1. ordered Ga₀.₁₂₅Al₀.₈₇₅N (Amm2), neutral nitrogen monovacancy (VN) (site 1 of 6), 48-site supercell, all Δμ = 0 relative to the elemental phases: PET-OMat-S (machine-learned potential) ΔEf 3.44 eV
2. La₃ZnO (Imma): r2SCAN meta-GGA density of states N(E) averaged over approximately EF ± 0.4 eV 0.682 states/eV per atom